First-principles data

Fr₂WOCl₅ in I4mm, +3% (001) biaxial strain, out-of-plane dimension fixed by PBEsol → lowest optical phonon at the zone centre (negative if imaginary) 14.62 cm⁻¹
Sr₃VPO₈ in R3m by HISS → lowest optical phonon at the zone centre (negative if imaginary) -68.68 cm⁻¹
InCdVBr₆ in P312, using the InMnVBr₆ cell parameters by SevenNet-l3i5 (machine-learned potential) → lowest optical phonon at the zone centre (negative if imaginary) 29.20 cm⁻¹
MgCd3Te4 in Amm2 by r2SCAN → lowest optical phonon at the zone centre (negative if imaginary) 29.30 cm⁻¹, mean lattice thermal conductivity at 300 K 4.852 W/(m K), mean lattice thermal conductivity at 300 K with a single isotope of each element 4.936 W/(m K)
AlSCl in R3m by rev-vdW-DF2 → lowest optical phonon at the zone centre (negative if imaginary) 76.24 cm⁻¹, mean lattice thermal conductivity at 300 K 7.221 W/(m K), lattice thermal conductivity across the c axis at 300 K 10.07 W/(m K), mean lattice thermal conductivity at 300 K with a single isotope of each element 7.392 W/(m K)
NiAlP in F-43m by BLYP → lowest optical phonon at the zone centre (negative if imaginary) 212.5 cm⁻¹
In₂Al₂N₃As in Cm by PET-MAD-S 1.6 (machine-learned potential) → lowest optical phonon at the zone centre (negative if imaginary) 87.33 cm⁻¹
Ru₅Ge in P3̄m1, using the Fe₅Ge cell parameters by HSE06 → lowest optical phonon at the zone centre (negative if imaginary) -135.8 cm⁻¹
Sr₃ZnN₂O in P4/mmm by MACE-MPA-0+D3(BJ) (machine-learned potential) → lowest optical phonon at the zone centre (negative if imaginary) 77.48 cm⁻¹
KrH2 in P42/mnm by r2SCAN+rVV10 (remark: doubtful) → lowest optical phonon at the zone centre (negative if imaginary) -44.97 cm⁻¹
stannite silver zinc tin sulfide, ε_biax = +1.5% in the (001) plane by PBEsol → lowest optical phonon at the zone centre (negative if imaginary) 46.37 cm⁻¹
monoclinic scandium oxide, under uniaxial strain of +0.75% in the [001] direction by PBEsol → lowest optical phonon at the zone centre (negative if imaginary) 113.9 cm⁻¹, mean electronic relative permittivity 5.067, long-wavelength refractive index (mean over directions) 2.251 [measured: unstrained Sc2O3 (Ia-3): electronic permittivity 3.96 (square of refractive index); unstrained Sc2O3 (cubic, Ia-3): refractive index 1.9943 (at 589 nm)]